First-principles data

Si jump along O–Si(IV)–O around site 40 (128° and 128° Si–O–Si angles) in structural model A of a-SiO₂
functional: HSE06 (VASP, on a learned potential's structure)
formation energy relative to the atom in crystalline Si: 8.97 eV